Compound & Functional & Band offset CBM(Si$_{0.9375}$Ge$_{0.0625}$) − CBM(Si$_{0.1875}$Ge$_{0.8125}$) [eV] & Band offset VBM(Si$_{0.1875}$Ge$_{0.8125}$) − VBM(Si$_{0.9375}$Ge$_{0.0625}$) [eV] & Theoretical bandgap of Si$_{0.1875}$Ge$_{0.8125}$ [eV] & Theoretical bandgap of Si$_{0.9375}$Ge$_{0.0625}$ [eV] \\
\hline
Si0.1875Ge0.8125/Si0.9375Ge0.0625 on Si0.5Ge0.5(001) & HSE06 + SOC & -0.564 & 0.561 & 0.812 & 0.809 \\